First-principles data

compound, space group, system, theory, remark, result
"MeSH adsorbed on Si(100)-(2×1), with one Cl on each dimer atom", -, molecularly adsorbed at 0.85 per nm², HSE06-D3//r2SCAN+rVV10, not checked against measurements, adsorption energy (negative if bound) -0.25 eV
reaction MnCl(CO)5(g) + e⁻ → Mn(CO)5⁻(g) + Cl(g), -, -, B2GP-PLYP-D3(BJ)//ωB97X-D3(BJ), not checked against measurements; the double hybrid and the other functionals disagree, 0 K thermochemical threshold energy -1.18 eV
α-cristobalite SiO2(101) with 4.9 single silanols per nm², -, "Hf atom (in C6H18HfN3; bonded to 3 N, and to 2 O of the surface) of the adsorbed product of the step O-H* + HfCp(NMe2)3 → O-Hf(NMe2)3* + CpH, coverage 0.61 per nm²", HSE06 ΔSCF on r2SCAN+rVV10 geometries, "its lab check passed, but had no case like this; its calibration, in a metal, may not carry over; the product may have lower forms; less sure for a transition metal in a compound", "Hf 4f7/2 binding energy (referenced to the vacuum level of the adsorbate-free surface, calibrated to one measured line) 21.04 eV"
"Ag(100) slab, initially bare, with Cl surface coverage of 12.0 atoms per square nanometre", -, "reaction Cl(g) → Cl(surface), periodic surface cell, 1.33 nm² in area", RPBE//r2SCAN+rVV10, "r2SCAN+rVV10 missed its lab check; a rebuilt layer, which a real surface needn't reach", "cumulative average reaction energy up to this coverage, starting from zero -2.28 eV"
"Sc+Nb co-substituted ZrO2 with the tetragonal P42/nmc structure (cation-site fractions: 6.25% Sc, 6.25% Nb)", -, "fully relaxed, single Zr28Sc2Nb2O64 SQS", DFT-LDA, the same calculation in r2SCAN+rVV10 missed its lab check, ΔE vs. Pca2_1 16.3 meV per formula unit
InGaZnO4 with an amorphous structure, -, "Ga atom (neighbours O at 1.89, 1.90, 1.93 and 1.94 Å; H at 1.76 Å; nearest metal Zn at 2.81 Å; 1.76 Å from the defect) at interstitial H (charge -1; as H on metal; nearest metals Ga at 1.8 Å, In at 2.0 Å, Ga at 2.9 Å, In at 2.9 Å and In at 3.0 Å)", LAK ΔSCF on r2SCAN geometries, "not checked against measurements; a learned potential made the glass; usually not the lowest form at this charge; without the cell's charged background, about 0.2 eV higher per unit of positive charge", core-electron binding energy shift ΔCEBE of Ga 2p from the Ga mean in the defect-free film 0.00 eV
AlH(CH3)Cl adsorbed on Al/Ni-terminated NiAl(110), -, -, detailed balance with unit sticking on r2SCAN+rVV10//rev-vdW-DF2, the same calculation in rev-vdW-DF2 missed its lab check on binding energies, log10(k_d/s⁻¹) for desorption at 200 °C -6.1; log10(k_d/s⁻¹) for desorption at 300 °C -2.1; log10(k_d/s⁻¹) for desorption at 400 °C 0.7
a-Si3N4 slab terminated by NH2 (4.3 nm⁻²) and NH (4.3 nm⁻²), -, "reaction [C11H19O2]* + Hf(NMe2)4 → NMe2* + [C11H19O2]Hf(NMe2)3 (Hf(NMe2)4 = tetrakis(dimethylamido)hafnium) at a full inhibitor layer of 2,2,6,6-tetramethyl-3,5-heptanedione (enol) (bound by Hthd + NH2* → C11H19O2* + NH3; 1.7 per nm²), 1.16 nm² surface unit cell, gas-phase pressure of 10 Pa", transition-state theory on r2SCAN+rVV10, "not checked against measurements; from a constrained structure, not a true saddle; its edge-sharing tetrahedra may be unusually reactive; one patch of a glass that a learned potential made; the final products' energy is unknown; the slab has a lower form; with estimated vibrations", "log10 of the site-normalized net reaction rate in s⁻¹ at 150 °C, with competing channels neglected -82.7; log10 of the site-normalized net reaction rate in s⁻¹ at 250 °C, with competing channels neglected -68.2; log10 of the site-normalized net reaction rate in s⁻¹ at 350 °C, with competing channels neglected -58.3"
Al(CH3CH(CH2)CH3)2I adsorbed on Al-terminated θ-CuAl2(001), -, -, rev-vdW-DF2, -, "shortest Al-Al bond length at the adsorbate/surface interface 2.82 Å; shortest I-Al distance (adsorbate I, surface Al) 2.80 Å; longest Al–C bond in the adsorbed species 2.02 Å; intra-adsorbate C–C bond length 1.53 Å; length of the Al–I bond in the adsorbed state 2.75 Å"
"fluorinated m-HfO2(-111), F areal density 18.3 × 10¹⁴ cm⁻²", -, "reaction Hf* + 4 F* + Sn(acac)2(g) → Hf vacancy + HfF3(acac)(g) + SnF(acac)(g) at a top Hf atom (originally bonded to already come out onto the surface, 6.3 Å from its site, and has 6 F), surface: rebuilt, cell area: 1.31 nm²", RPBE//r2SCAN+rVV10, "r2SCAN+rVV10 missed its lab check on which materials etch; the surface has many rebuilt forms, and lower ones may exist; the surface is metastable, as it has a lower form", overall ΔE per removed atom 0.52 eV
single gas-phase pair of neutral Re and Pb atoms, -, "ΔE = E_pair − ΣE_atom, lowest electronic state identified", scalar-relativistic PBE0, "not checked against measurements; lacks spin-orbit coupling, which matters here", interaction energy at a separation of 2 Å 3.024 eV; interaction energy at a separation of 2.2 Å -0.480 eV; interaction energy at a separation of 2.4 Å -1.766 eV
reaction Rh(C2H4)2(acac)(g) + 3 Zn(C2H5)2(g) → Rh(s) + 3 Zn(g) + 19/2 C2H4(g) + 2 CO(g) + 7/2 H2(g), -, acac: acetylacetonate, ωB97M(2) with measured sublimation enthalpies, the same calculation in ωB97M-V missed its lab check, ΔH(298 K) of reaction 8.87 eV
bare (100) face of TiN, -, "SiH2I2 adsorbed on a full inhibitor layer of aniline (bound by aniline → C6H6N* + ½ H2; 4.5 per nm²), less one molecule per cell,, 1.78 nm² of surface per supercell", transition-state theory on rev-vdW-DF2//r2SCAN+rVV10, not checked against measurements; with estimated vibrations, Arrhenius E_des for intact molecular desorption at 400 °C 0.59 eV; log10 of the first-order rate constant for molecular desorption in s⁻¹ at 250 °C 11.0; log10 of the first-order rate constant for molecular desorption in s⁻¹ at 400 °C 12.3; log10 of the first-order rate constant for molecular desorption in s⁻¹ at 550 °C 13.1
wurtzite Al0.67Sc0.33N with 4.17% Ca on the cation sublattice and 4.17% O on the anion sublattice, -, "fully relaxed, single Al30Sc16Ca2N46O2 SQS", r2SCAN+rVV10, -, c-axis longitudinal speed of sound under open-circuit conditions 8.58 km s⁻¹
"freestanding ZrO2 membrane with (001) faces and 6 cation layers, derived from the tetragonal P42/nmc polymorph", -, "1 O removed from each face of the 26 Å² slab cell with 2 F added for each one, indexed using cell edges of 3.6, 3.6 and 5.2 Å", r2SCAN+rVV10, "not checked against measurements; the film left that phase as it relaxed, and what it became depends on the search; the k-mesh can miss a band edge", average ionization potential of the two surfaces 8.30 eV; electron affinity χ (two-surface average) 3.72 eV; calculated bandgap energy (counting any surface states) 4.58 eV
D022 TiAl3, I4/mmm, "D0_22 structure, (110) single crystal, transport along [1-11], fully diffuse surface scattering (p = 0)", r2SCAN + a Boltzmann size-effect model, not checked against measurements; its bulk resistivity comes from a calculation that missed its lab check, thin-film resistivity at 295 K and 5 nm thickness 19.3 μΩ·cm; thin-film resistivity at 295 K and 10 nm thickness 14.9 μΩ·cm; thin-film resistivity at 295 K and 20 nm thickness 12.5 μΩ·cm
zinc-blende GaAs, F-43m, "Y on Ga's site next to a vacancy of Ga, in the lowest form on its migration path", HSE06 hybrid DFT, the same calculation in r2SCAN missed its lab check, "defect relaxation volume in charge state -3 at E_F = E_VBM 1.1 Å3; relaxation volume at charge -3, Fermi level at the bottom of the conduction band -55.2 Å3"
gas-phase conversion of HfCl4 to HfCl3I via protonolysis by HI with release of HCl, -, -, ωB97M-V//ωB97X-D3(BJ), this method missed its lab check on activation energies, ΔH‡(298 K) relative to separated reactants on the singlet surface 40.9 kJ/mol
t-phase HfO2 (space group P42/nmc) with 6.25 cation% Sn, -, "0% biaxial strain relative to the polar phase's (111) plane, lowest-energy orientation for this phase, one Hf30Sn2O64 SQS cell", HSE06 on r2SCAN+rVV10 geometries, "not checked against measurements; the tetragonal cell is distorted, and is tetragonal only on average", calculated bandgap energy (counting any defect levels) 5.94 eV
amorphous Ga-Zn-O with Ga:Zn = 2:1, -, "O atom (bonded to 2 Ga and 2 Zn; 3.26 Å from the defect) at interstitial H (charge +1; as a hydroxyl; nearest metals Ga at 2.2 Å, Ga at 2.3 Å, Ga at 2.6 Å, Ga at 2.8 Å and Ga at 3.4 Å)", r2SCAN meta-GGA, "not checked against measurements; a learned potential made the glass; without the cell's charged background, about 0.2 eV higher per unit of positive charge; with the core hole its sign may differ", "initial-state O 1s core-level binding energy shift relative to the O average in the defect-free film -0.30 eV; O 1s binding energy shift without final-state effects, relative to the same atom in the absence of the defect 0.12 eV"
gas-phase dissociation TeH(OEt)⁺ → TeH⁺ + OEt, -, -, ωB97M-V//ωB97X-D3(BJ), not checked against measurements; a structure keeps a stray imaginary mode, ΔE_diss(0 K) 2.78 eV
gas-phase reaction AlH2(Me-amd) → AlH(Me-amd) + H, -, "Me-amd: N,N'-dimethylacetamidinate", r2SCAN+rVV10//PBE0-D3(BJ), not checked against measurements, ΔH_rxn at 298 K 347.1 kJ/mol
gaseous AlCpCl2, -, name: dichloro(cyclopentadienyl)aluminium, binary-encounter-Bethe (BEB) theory on Hartree-Fock orbitals with an ωB97M-V threshold, not checked against measurements, electron-impact total ionization cross section (TICS) at 10 eV 0.0853 Å²; electron-impact total ionization cross section (TICS) at 12 eV 0.685 Å²; electron-impact total ionization cross section (TICS) at 15 eV 2.75 Å²; electron-impact total ionization cross section (TICS) at 20 eV 6.94 Å²; electron-impact total ionization cross section (TICS) at 30 eV 12.9 Å²; electron-impact total ionization cross section (TICS) at 50 eV 17.9 Å²
an O vacancy near the interface of HfO2/SiO2 on Si(001), -, "0.2 Å into the Si from interface 4, the lower (001) face of Si against SiO2, at a site bonded to 2 Si", HISS, one site in one model; one charge is only metastable; the same calculation in HSE06 missed its lab check, "ε(0/-1) − E_VBM, Si 2.97 eV; ε(0/-2) − E_VBM, Si 2.32 eV; ε(-1/-2) − E_VBM, Si 1.68 eV"
V_O+2H complex in a-GaZnO (Ga:Zn = 1:1), -, averaged over sites, HSE06 hybrid DFT, a learned potential made the glass; not checked against measurements, "lowest barrier for a single H hop between metal atoms, charge state 0 1.03 eV; minimum activation barrier for one-step recombination of two metal-bound H into H2 at charge 0 1.44 eV; lowest single-step barrier from two metal-bound H atoms to one metal-bound H and a hydroxyl in charge state 0 1.57 eV"
"fluorinated m-HfO2(-111), F areal density 18.3 × 10¹⁴ cm⁻²", -, "reaction Hf(CO)* + CO(g) → Hf(CO)2* at a top Hf atom (originally bonded to already come out onto the surface, 6.3 Å from its site, and has 6 F), surface: rebuilt, cell area: 1.31 nm²", RPBE//r2SCAN+rVV10, "not checked against measurements; a state may be metastable; the surface has many rebuilt forms, and lower ones may exist; the surface is metastable, as it has a lower form", reaction energy of the ligand uptake step -0.35 eV
an extra Al atom in amorphous Al2SiO5, -, "charge 0, mean over cells", HSE06 on r2SCAN geometries, not checked against measurements; a learned potential made the glass; a lower path may be missing, migration barrier over 10 Å from the lowest-energy site 2.95 eV
amorphous In-Zn-O with In:Zn = 1:3, -, "O atom (bonded to 2 In and 2 Zn; 3.20 Å from the defect) at an O vacancy (charge +2; the missing O was bonded to 2 In and 1 Zn; nearest metals In at 2.3 Å, Zn at 2.3 Å, In at 2.7 Å, Zn at 2.8 Å and Zn at 2.9 Å)", HSE06 on r2SCAN geometries, such values missed their lab check; a learned potential made the glass, ¹⁷O quadrupolar coupling constant C_Q 2.16 MHz
GeSi3, P-4m2, "Ir-for-Si substitution (IrSi), ordered alloy, 1c site with 4 Si nearest neighbors at an average distance of 2.36 Å", HSE06 hybrid DFT, "unreliable, as a larger cell changes the relaxation energy greatly; this method missed its lab check on levels", reorganization energy for electron capture by the q = +1 defect 0.19 eV; mean energy of the phonons coupled to electron capture by a center of charge +1 29 meV
alpha-GaN, -, "pair made of a P-for-N substitution and an O-for-N substitution (PN–ON), charge +1, atom: P with 4 Ga at 2.20 to 2.21 Å, part of the defect", HSE06 ΔSCF on r2SCAN geometries, "such values missed their lab check, which had only other elements", P 2p XPS chemical shift vs. P on the Ga site (q = +2) -5.79 eV
antiparallel SnS2 homobilayer with an interlayer registry midway between AbC AcB and AbC BaC, -, "under 8 GPa of vertical compressive stress, atomic planes lettered upward, capitals mark anions", rev-vdW-DF2, not checked against measurements; sensitive to the choice of valence shells, relative energy (enthalpy) vs. AbC AcB stacking 92.43 meV per unit cell; interlayer gap Δz between the interfacial atomic planes 2.404 Å
[GaCl2(H2O)4]+ in water, -, "octahedral, spin multiplicity 1", ωB97M-V/SMD//B3LYP-D4 with no outer waters, -, intrinsic atomic orbital partial charge on gallium 1.06 e; average intrinsic atomic orbital (IAO) charge per Cl ligand -0.47 e; mean IAO fragment charge per aquo ligand 0.22 e; IAO charge on the most positive H 0.446 e